DFT results

r2SCAN gives orthorhombic MnCr2Te4 (space group Fdd2, #43) a net magnetic moment μ of 1.6 Bohr magnetons per atom.
r2SCAN gives cubic ScCoIrSn (space group F-43m, #216) a net magnetic moment μ of 0.0 Bohr magnetons per atom.
r2SCAN+U predicts that Rb2BaNp2O7 (space group I4/mmm) has a net magnetic moment μ of 0.0 Bohr magnetons per atom.
r2SCAN+rVV10 gives tetragonal SrYSb (space group I4/mmm, #139) a net magnetic moment μ of 0.2 Bohr magnetons per atom.